At the B3LYP-D4/C-PCM level, the first intermediate in the aqueous cleavage of the Si-Si bond of SiH3-SiH3 (a cluster model of silicon) by OH⁻ (no further explicit waters, etchant at 1 mol/L, associative path; at this point: adduct) shows a Si–Si(leaving group) distance of 2.565 Å, a Si–O distance to the incoming group of 1.802 Å and an angle θ between the newly formed bond and the bond to the leaving group (LG) of 177 degrees.
At the B3LYP-D4/C-PCM level, the first transition state in the aqueous cleavage of the Si-Si bond of SiH2-SiH2 in the ring SiH2(SiH2)4 (a cluster model of amorphous silicon) by OH⁻ (3 further explicit waters, etchant at 1 mol/L, associative path; at this point: Si-O forms) shows a Si–Si(leaving group) distance of 2.349 Å, an imaginary frequency (absolute value) of 86 cm-1, a forming Si–O bond distance of 2.165 Å and an angle between the forming bond and the leaving-group bond of 82 degrees.
According to B3LYP-D4/C-PCM, the first transition state in the aqueous oxidation of the Si-Si bond of SiH2(OH)-SiH3 (a cluster model of silicon) by peracetic acid with HF (3 further explicit waters, etchant at 1 mol/L, its parts already together, multistep oxidation; at this point: Si-O forms and H transfer) has a Si–Si(leaving group) distance of 2.355 Å, an imaginary frequency (absolute value) of 136 cm-1, a forming Si–O bond distance of 2.142 Å and an angle between the forming bond and the leaving-group bond of 83 degrees.
At the B3LYP-D4/C-PCM level, the first transition state in the aqueous cleavage of the Si-Si bond of SiH(OSiH3)2-SiH3 (a cluster model of silicon's native oxide) by HF with H3O⁺ (3 further explicit waters, etchant at 1 mol/L, its parts already together, associative path; at this point: Si-F forms and 2 H transfers) shows a Si–Si(leaving group) distance of 2.340 Å, an imaginary frequency (absolute value) of 148 cm-1, a forming Si–F bond distance of 2.089 Å and an angle between the forming bond and the leaving-group bond of 81 degrees.
According to B3LYP-D4/C-PCM, the intermediate in the aqueous oxidation of the Si-Si bond of Si(OH)2-Si on an edge of a ten-atom cage cut from silicon and capped with H, as on a (100) face (a cluster model of silicon) by H2SO5 (3 further explicit waters, etchant at 1 mol/L, its parts already together, multistep oxidation; at this point: adduct) has a Si–Si(leaving group) distance of 2.352 Å.
At the B3LYP-D4/C-PCM level, TS1 along the solution-phase (water) Si-Si bond-cleavage path of Si(OH)₃-SiH₂F, a Si cluster model, by the HF₂⁻ ion (3 further explicit waters, etchant at 1 mol/L, associative path; at this point: Si-F forms) shows a Si–Si(leaving group) distance of 2.337 Å, an imaginary frequency (absolute value) of 90 cm-1, a forming Si–F bond distance of 2.099 Å and an angle between the forming bond and the leaving-group bond of 78 degrees.
At the ωB97X-D3(BJ) level, the gas-phase oxidative addition RuH2(PF3)3 + Si2H6 → RuH2(SiH3)2(PF3)3 (remark: an atom bridges the metal and another atom in the product; the path may end in a higher isomer of the product) shows a d(Si–Si) of the cleaved bond in the product of 4.67 Å, a Mayer bond index of the former Si–Si bond in the product of 0.00, a Ru-Si distance of the shorter new bond in the product of 2.43 Å, a product Ru-Si Mayer bond order, shorter of the new bonds of 0.83, an equilibrium Ru-Si distance of the longer new bond in the product of 2.49 Å and a product-state Mayer bond order of the longer Ru-Si bond formed of 0.61.
At the B3LYP-D4/C-PCM level, the intermediate in the aqueous oxidation of the Si-Si bond of SiH(OH)2-SiH3 (a cluster model of silicon) by H2O2 with HCl (3 further explicit waters, etchant at 1 mol/L, its parts already together, multistep oxidation; at this point: adduct) shows a Si–Si(leaving group) distance of 2.357 Å.
At the B3LYP-D4/C-PCM level, Si(OH)₃–SiH₂F in an aqueous environment (before the bond indicated by the dash is attacked) shows a Si–Si(leaving group) distance of 2.346 Å.
According to B3LYP-D4/C-PCM, the first intermediate in the aqueous cleavage of the Si-Si bond of SiF3-Si(SiH3)2GeH3 (a cluster model of SiGe) by HF (3 further explicit waters, etchant at 1 mol/L, associative path; at this point: adduct) has a Si–Si(leaving group) distance of 2.342 Å.
According to B3LYP-D4/C-PCM, the first transition state in the aqueous oxidation of the Si-Si bond of Si(OH)F-Si on an edge of a ten-atom cage cut from silicon and capped with H, as on a (100) face (a cluster model of silicon) by H2SO5 (3 further explicit waters, etchant at 1 mol/L, its parts already together, multistep oxidation; at this point: Si-O forms and H transfer) has a Si–Si(leaving group) distance of 2.365 Å, an imaginary frequency (absolute value) of 561 cm-1, a forming Si–O bond distance of 2.028 Å and an angle between the forming bond and the leaving-group bond of 85 degrees.
At the B3LYP-D4/C-PCM level, the third intermediate in the aqueous cleavage of the Si-Si bond of SiHF2-SiH3 (a cluster model of silicon) by NH2O⁻ (3 further explicit waters, etchant at 1 mol/L, associative path; at this point: adduct) shows a Si–Si(leaving group) distance of 2.403 Å.